DFT results

r2SCAN meta-GGA gives RhNb (P6₃/mmc, no. 194) a density of 9.146 g/cm³, a mean distance to the nearest neighbour of 2.625 Å, a lattice constant a of 3.902 Å, a lattice constant c of 5.392 Å and a mean distance from the Rh site to its 8 nearest neighbours of 2.643 Å.

As measured, AgCl (Fm-3m) has a density of 5.56 g/cm³ (single crystal, 293 K) and a = 5.55 Å (cubic). DFT (PBEsol) gives rock-salt silver monochloride (started as P21/m) a density of 5.891 g/cm³, a mean distance to the nearest neighbour of 2.723 Å, a lattice constant a of 5.447 Å and a shortest distance from Ag to another atom of 2.723 Å.

DFT (PBEsol) predicts that Al₂InP₂Sb (P3m1, no. 156) has a density of 3.983 g/cm³, a mean distance to the nearest neighbour of 2.471 Å, a lattice constant a of 4.073 Å, a lattice constant c of 10.23 Å and a mean distance from the Sb site to its 4 nearest neighbours of 2.689 Å.

DFT (PBEsol) gives NiIn₂ (I4/mcm, no. 140) a density of 8.833 g/cm³, a mean distance to the nearest neighbour of 2.701 Å, a lattice constant a of 6.339 Å, a lattice constant c of 5.395 Å and a mean distance from the In site to its 15 nearest neighbours of 3.145 Å.

Experimentally, ZnTe (F-43m) has a density of 5645 kg/m³, or 5.645 g/cm³ (sphalerite) and a = 6.09 Å (zincblende, 300 K). DFT (PBEsol) predicts that zinc telluride (ZnTe) has a density of 5.726 g/cm³, a mean distance to the nearest neighbour of 2.629 Å, a lattice constant a of 6.072 Å and a mean distance from the Te site to its 4 nearest neighbours of 2.629 Å.

DFT (PBEsol) gives GaAl2P2Sb (I-4m2) a density of 3.692 g/cm³, a mean distance to the nearest neighbour of 2.433 Å, a lattice constant a of 4.021 Å, a lattice constant c of 17.10 Å and a mean distance from the Sb site to its 4 nearest neighbours of 2.603 Å.

DFT (PBEsol) predicts that Al₃Ba₃SiGe₂H₃ (R3, no. 146) has a density of 4.511 g/cm³, a mean distance to the nearest neighbour of 2.145 Å, a lattice constant a of 7.479 Å, a lattice constant c of 15.26 Å, a mean distance from Ge to its 3 nearest neighbours of 2.537 Å and a mean distance from Si to its 3 nearest neighbours of 2.509 Å.

DFT (PBEsol) gives RhRu₃ (P6̄m2, no. 187) a density of 12.61 g/cm³, a mean distance to the nearest neighbour of 2.621 Å, a lattice constant a of 2.691 Å, a lattice constant c of 8.524 Å and a mean distance from the Rh site to its 12 nearest neighbours of 2.681 Å.

As measured, unstrained V (Im-3m) has a density of 6.07 g/cm³ (288 to 293 K). DFT (PBEsol) predicts that V (Im-3m) (+0.75% biaxial strain in the (110) plane) has a density of 6.507 g/cm³, a mean distance to the nearest neighbour of 2.550 Å, a shortest distance from V to its first shell of neighbours of 2.550 Å, a longest distance from V to its first shell of neighbours of 2.581 Å and a strain normal to the (110) plane of -1.055 %.

Measurements on AgAlS2 (I-42d) find a density of 3.94 g/cm³ (chalcopyrite) and a = 5.7, c = 10.26 Å (chalcopyrite, 298 K). DFT (PBEsol) predicts that chalcopyrite silver thioaluminate has a density of 3.996 g/cm³, a mean distance to the nearest neighbour of 2.324 Å, a lattice constant a of 5.627 Å, a lattice constant c of 10.45 Å and a mean distance from Ag to its 4 nearest neighbours of 2.509 Å.

As measured, Cr3Ge (Pm-3n) has a density of 7.28 g/cm³ (cubic) and a = 4.61 Å (cubic). DFT (PBEsol) predicts that Cr₃Ge (Pm3̄n, no. 223) has a density of 8.182 g/cm³, a mean distance to the nearest neighbour of 2.330 Å, a lattice constant a of 4.527 Å and a mean distance from the Ge site to its 12 nearest neighbours of 2.531 Å.

DFT (PBEsol) predicts that SrGe₄ (I4/mmm, no. 139) has a density of 5.649 g/cm³, a mean distance to the nearest neighbour of 2.776 Å, a lattice constant a of 4.881 Å, a lattice constant c of 9.333 Å and a mean distance from the Ge site to its first shell of neighbours of 2.644 Å.